We ran GGA-PBEsol on AgLi (I4_1/amd, No. 141) (r2SCAN structure) (remark: the lattice has imaginary phonons at 295 K in one or more functionals) and found that its ballistic conductance per area (across the (001) plane) is 0.714 ×10¹⁵ S/m², its ballistic conductance per area (across the (100) plane) is 0.673 ×10¹⁵ S/m², its ballistic conductance per area (across the (110) plane) is 0.720 ×10¹⁵ S/m², its ballistic conductance per area (across the (101) plane) is 0.703 ×10¹⁵ S/m² and its ballistic conductance per area (across the (111) plane) is 0.690 ×10¹⁵ S/m².
When [MoO2(PO4)(OH)(H2O)]2- in aqueous media (distorted octahedral, singlet, ligand bound by 2 phosphoryl O; ligand, in any protonation state: phosphate) is calculated with ωB97M-V/SMD//B3LYP-D4 with no outer waters, the lowest Wiberg bond order from Mo to the ligand's phosphoryl O is 0.38, the highest Wiberg bond order from Mo to the ligand's phosphoryl O is 0.60, the lowest Wiberg bond order from Mo to oxo is 1.63, the highest Wiberg bond order from Mo to oxo is 1.71, the Wiberg bond order from Mo to hydroxide is 0.75 and the Wiberg bond order from Mo to water is 0.12.
When the gas-phase reaction Ga(OtBu)3 → Ga(OH)(OtBu)2 + Me2C=CH2 is calculated with transition-state theory on ωB97M-V//PBE0-D3(BJ) (remark: not checked against measurements), the log10 of the high-pressure rate constant in s⁻¹ (200 °C) is -12.7, the log10 of the high-pressure rate constant in s⁻¹ (300 °C) is -7.9 and the log10 of the high-pressure rate constant in s⁻¹ (400 °C) is -4.5.
We ran HSE on interstitial H near the interface of HfO2/SiO2 on Si0.5Ge0.5(001) strained to Si (0.3 Å into the Si0.5Ge0.5 from interface 1, the upper (001) face of Si0.5Ge0.5 against SiO2, bonded to 1 Ge + 1 Si at charge +1, bonded to 1 Si at charge -1, Fermi level at the VBM of Si0.5Ge0.5, against H2 molecules) (remark: one site in one model; a lower state of another sort isn't counted; not checked against measurements) and found that its formation energy (charge 0) is 1.35 eV.
We ran transition-state theory on HSE06-D3(BJ)//r2SCAN+rVV10 on the reaction [C4H9O3P]H* + Hf(NMe2)4 → [C4H9O3P]Hf(NMe2)3* + HNMe2 (Hf(NMe2)4 = tetrakis(dimethylamido)hafnium) at a full inhibitor layer of butylphosphonic acid (bound by BuPO3H2 + OH* → PC4H10O3* + H2O; 4.7 per nm²) on OH-terminated amorphous Ta2O5 (4.7 OH nm⁻²) (1.27 nm² cell, gas at 10 Pa) (remark: not checked against measurements; an unconfirmed saddle; one patch of a glass that a learned potential made; the separated products may be too high; the slab has a lower form; with estimated vibrations) and found that its log10 of the net rate per site in s⁻¹, ignoring competing reactions (150 °C) is -11.7, its log10 of the net rate per site in s⁻¹, ignoring competing reactions (250 °C) is -10.3 and its log10 of the net rate per site in s⁻¹, ignoring competing reactions (350 °C) is -9.3.
When a surface Zn atom (bonded to 3 O, and to O of the adsorbate; 1.3 Å below the adsorbate-free surface's top heavy atom) beside reacted acetic acid (split into C2H3O2 (on Zn) and H (on O)) on (0001)-oriented wurtzite-phase ZnO, surface-hydroxylated to 5.6 bridging OH groups/nm² (coverage 0.92 per nm²) is calculated with r2SCAN+rVV10 (remark: the slab has an unscreened polarization field; other products may be lower), the shortest bond length Zn-O is 1.94 Å, the longest bond length Zn-O is 1.96 Å and the bond length Zn-O (to the adsorbate) is 2.01 Å.
We ran r2SCAN+rVV10 on Hf in place of Al at the 180° domain wall on (21-30) in wurtzite AlN (an IDB* with a kink every 2½ cells, whose step moves those kinks, at +4% biaxial strain across the polar axis, charge +1, one defect per 83 Å² of wall) and found that its shortest bond of Hf (at its best place at the wall) is 2.04 Å, its Bader charge of Hf (at its best place at the wall) is 2.38 e, its shortest bond of Hf (in its preferred domain) is 2.06 Å and its Bader charge of Hf (in its preferred domain) is 2.37 e.
We ran TASK on r2SCAN geometries on Te-doped GaAs (F-43m, 8.1×10²⁰ cm⁻³, 3.7% of As sites substituted) (periodic array of neutral dopants, at the undoped r2SCAN lattice, no spin-orbit coupling) (remark: the same calculation in HSE06 missed its lab check) and found that its rise of the absorption edge (undoped host with as many electrons in rigid bands) is 0.763 eV, its optical effective mass (undoped host with as many electrons in rigid bands) is 0.214 m_e and its unscreened plasma energy (undoped host with as many electrons in rigid bands) is 2.29 eV.
We ran detailed balance with unit sticking on r2SCAN+rVV10//rev-vdW-DF2 on EtCpH(ads) on Rh(111) (EtCpH: 1-ethylcyclopentadiene) (remark: the same calculation in rev-vdW-DF2 missed its lab check on binding energies; the slab's lower magnetic state isn't used) and found that its log10 of the desorption rate constant in s⁻¹ (200 °C) is -11.5, its log10 of the desorption rate constant in s⁻¹ (300 °C) is -6.2 and its log10 of the desorption rate constant in s⁻¹ (400 °C) is -2.5.
We ran RPBE//rev-vdW-DF2 on H2O adsorbed on Ir(111) with an F precoverage of 13.6 nm⁻² (1.03 nm² cell) (remark: the same calculation in rev-vdW-DF2 missed its lab check on clean surfaces) and found that its adsorption energy (negative if bound) is -1.21 eV and its change in adsorption energy from the clean surface (positive if weaker) is -1.13 eV.
When the surface reaction MoF5(ads) → MoF4(ads) + F(ads) on the Mo/N-terminated (001) plane of β-Mo2N is calculated with harmonic transition-state theory on rev-vdW-DF2 (remark: this method missed its lab check on barriers; it probably has a faster way to split), the log10 of the forward rate constant in s⁻¹ (200 °C) is 3.6, the log10 of the forward rate constant in s⁻¹ (300 °C) is 5.3, the log10 of the forward rate constant in s⁻¹ (400 °C) is 6.5, the log10 of the backward rate constant in s⁻¹ (300 °C, per site at unit coverages) is 1.9 and the log10 of the reaction probability per collision from the gas (300 °C) is 0.0.
We ran RPBE//r2SCAN+rVV10 on the reaction H(g) → H(surface) on initially clean Ru(0001) after adsorption of 1.3 H atoms per nm² (0.76 nm² cell) (remark: r2SCAN+rVV10 missed its lab check) and found that its mean reaction energy (from zero up to this coverage) is -2.73 eV.